Computed values

Sc<sub>3</sub>AlC<sub>3</sub> in Pmma
functional: r²SCAN+rVV10
ρ<sub>calc</sub>: 3.23 g/cm3
signed distance to the hull of all other phases (positive above): 76 meV/atom
atomisation energy per atom: 6.21 eV per atom
DOS at E<sub>F</sub>: 0.26 per eV per atom

Nb2Co in I4/mcm
functional: r2SCAN
ρ<sub>calc</sub>: 8.80 g/cm3
signed distance to the hull of all other phases (positive above): -9 meV/atom
atomisation energy per atom: 5.96 eV per atom
DOS at E<sub>F</sub>: 0.83 per eV per atom

La<sub>5</sub>Bi<sub>2</sub>Sb<sub>2</sub> in C2/m
functional: r²SCAN+rVV10
ρ<sub>calc</sub>: 6.56 g/cm3
signed distance to the hull of all other phases (positive above): 128 meV/atom
atomisation energy per atom: 4.69 eV per atom
DOS at E<sub>F</sub>: 0.58 per eV per atom

CoZn<sub>15</sub>Sn<sub>16</sub>Sb<sub>16</sub>As<sub>16</sub> in P1
functional: r²SCAN+rVV10
ρ<sub>calc</sub>: 5.68 g/cm3
signed distance to the hull of all other phases (positive above): 30 meV/atom
atomisation energy per atom: 2.94 eV per atom
DOS at E<sub>F</sub>: 0.00 per eV per atom

CaCdGa in Pnma
functional: r²SCAN+rVV10
ρ<sub>calc</sub>: 5.34 g/cm3
signed distance to the hull of all other phases (positive above): 20 meV/atom
atomisation energy per atom: 2.66 eV per atom
DOS at E<sub>F</sub>: 0.38 per eV per atom

rock salt EuO
functional: r2SCAN
ρ<sub>calc</sub>: 8.68 g/cm3
signed distance to the hull of all other phases (positive above): -105 meV/atom
atomisation energy per atom: 5.54 eV per atom
DOS at E<sub>F</sub>: 0.47 per eV per atom
experimental value: density = 8.197 g/cm³

BaLa<sub>2</sub>PtO<sub>5</sub> in P4/mbm
functional: r2SCAN
ρ<sub>calc</sub>: 8.08 g/cm3
signed distance to the hull of all other phases (positive above): -41 meV/atom
atomisation energy per atom: 6.21 eV per atom

Mg<sub>32</sub>MnPt<sub>16</sub>Sn<sub>15</sub> in Fmm2
functional: PBEsol
ρ<sub>calc</sub>: 7.73 g/cm3
signed distance to the hull of all other phases (positive above): 28 meV/atom
DOS at E<sub>F</sub>: 0.19 per eV per atom

ZrNb<sub>3</sub>C in Pnma
functional: r2SCAN
ρ<sub>calc</sub>: 7.84 g/cm3
signed distance to the hull of all other phases (positive above): 264 meV/atom
atomisation energy per atom: 6.67 eV per atom
DOS at E<sub>F</sub>: 0.61 per eV per atom

ordered CuGaTe<sub>1.5</sub>S<sub>0.5</sub> in C2
functional: r²SCAN+rVV10
ρ<sub>calc</sub>: 5.76 g/cm3
signed distance to the hull of all other phases (positive above): 29 meV/atom
atomisation energy per atom: 3.50 eV per atom

K<sub>2</sub>BaSnTe<sub>4</sub> in I-42m
functional: r²SCAN+rVV10
ρ<sub>calc</sub>: 4.75 g/cm3
signed distance to the hull of all other phases (positive above): 3 meV/atom
atomisation energy per atom: 3.33 eV per atom
experimental value: K2BaSnTe4 (cubic): density = 4.745 g/cm³ (single crystal, calculated from X-ray cell)

LiRh<sub>3</sub>Zn<sub>4</sub> in I4/mmm
functional: r2SCAN
ρ<sub>calc</sub>: 9.04 g/cm3
signed distance to the hull of all other phases (positive above): 20 meV/atom
atomisation energy per atom: 3.44 eV per atom
DOS at E<sub>F</sub>: 0.28 per eV per atom

Nd<sub>2</sub>GeS in C2/c
functional: r2SCAN
ρ<sub>calc</sub>: 6.22 g/cm3
signed distance to the hull of all other phases (positive above): 18 meV/atom
DOS at E<sub>F</sub>: 0.20 per eV per atom

Bi2MgTe4 in R-3m
functional: rev-vdW-DF2
ρ<sub>calc</sub>: 6.94 g/cm3
signed distance to the hull of all other phases (positive above): 4 meV/atom

HfTe<sub>3</sub> in P2<sub>1</sub>/m
functional: LDA
ρ<sub>calc</sub>: 8.60 g/cm3
signed distance to the hull of all other phases (positive above): -15 meV/atom
DOS at E<sub>F</sub>: 0.32 per eV per atom

MnSn<sub>2</sub>I<sub>6</sub> in P-31m
functional: optB88-vdW
ρ<sub>calc</sub>: 4.96 g/cm3
signed distance to the hull of all other phases (positive above): 11 meV/atom

TaCr11Si24 in F222
functional: r²SCANh
ρ<sub>calc</sub>: 5.62 g/cm3
signed distance to the hull of all other phases (positive above): 62 meV/atom

MgAl<sub>2</sub>S<sub>4</sub> in R-3m
functional: r²SCAN+rVV10
ρ<sub>calc</sub>: 2.39 g/cm3
signed distance to the hull of all other phases (positive above): 38 meV/atom
atomisation energy per atom: 4.46 eV per atom

Y2IrO6 in P21/c
functional: r²SCAN+rVV10
ρ<sub>calc</sub>: 6.79 g/cm3
signed distance to the hull of all other phases (positive above): 40 meV/atom
atomisation energy per atom: 6.22 eV per atom

Rb2CdO2 in Pbcn
functional: r2SCAN
ρ<sub>calc</sub>: 4.94 g/cm3
signed distance to the hull of all other phases (positive above): -23 meV/atom
atomisation energy per atom: 2.90 eV per atom

ZnPbBiAs in R3m
functional: r²SCAN+rVV10
ρ<sub>calc</sub>: 7.46 g/cm3
signed distance to the hull of all other phases (positive above): 206 meV/atom
atomisation energy per atom: 2.51 eV per atom
DOS at E<sub>F</sub>: 0.25 per eV per atom

ZrNF in P2<sub>1</sub>/m
functional: optB86b-vdW
ρ<sub>calc</sub>: 5.40 g/cm3
signed distance to the hull of all other phases (positive above): 21 meV/atom

FeRh<sub>2</sub>Cd in P4/mmm
functional: r2SCAN
ρ<sub>calc</sub>: 10.48 g/cm3
signed distance to the hull of all other phases (positive above): 0 meV/atom
atomisation energy per atom: 4.39 eV per atom
DOS at E<sub>F</sub>: 0.28 per eV per atom

Ti<sub>2</sub>V<sub>4</sub>O<sub>9</sub> in C2/c
functional: r²SCAN+U+rVV10
ρ<sub>calc</sub>: 4.77 g/cm3
signed distance to the hull of all other phases (positive above): 27 meV/atom

MnGa<sub>4</sub>Al in I4/mcm
functional: r2SCAN
ρ<sub>calc</sub>: 6.02 g/cm3
signed distance to the hull of all other phases (positive above): 83 meV/atom
atomisation energy per atom: 3.07 eV per atom
DOS at E<sub>F</sub>: 0.41 per eV per atom

CaCd<sub>15</sub>Zn<sub>16</sub>Se<sub>32</sub> in I-4m2
functional: HSEsol
ρ<sub>calc</sub>: 5.46 g/cm3
signed distance to the hull of all other phases (positive above): 28 meV/atom

Cu<sub>16</sub>Hg<sub>6</sub>InGe<sub>8</sub>SbS<sub>32</sub> in Cm, no spin
functional: r²SCANh
ρ<sub>calc</sub>: 5.25 g/cm3

Mn<sub>2</sub>VO<sub>5</sub> in Pnma
functional: r²SCAN+U
ρ<sub>calc</sub>: 4.06 g/cm3

Cd2V2O7 in C2/m
functional: r2SCAN
ρ<sub>calc</sub>: 4.71 g/cm3
signed distance to the hull of all other phases (positive above): -41 meV/atom
atomisation energy per atom: 5.00 eV per atom

Zr<sub>15</sub>Fe<sub>16</sub>Co<sub>16</sub> in Imm2, no spin
functional: r2SCAN
ρ<sub>calc</sub>: 8.35 g/cm3
atomisation energy per atom: 4.93 eV per atom
DOS at E<sub>F</sub>: 1.121 per eV per atom

Ca<sub>3</sub>ZrTi<sub>2</sub>(BO<sub>3</sub>)<sub>6</sub> in P-3
functional: r2SCAN
ρ<sub>calc</sub>: 3.40 g/cm3
signed distance to the hull of all other phases (positive above): 11 meV/atom
atomisation energy per atom: 6.74 eV per atom

KEr2CuSe4 in Cmcm
functional: r2SCAN
ρ<sub>calc</sub>: 6.25 g/cm3
signed distance to the hull of all other phases (positive above): -10 meV/atom